1. Co$_{6}$HfZrTiSi$_{6}$ in No. 42: hybrid DFT (HSE06) (remark: doubtful: it includes the strain energy of another functional's geometry) formation energy -0.58 eV/atom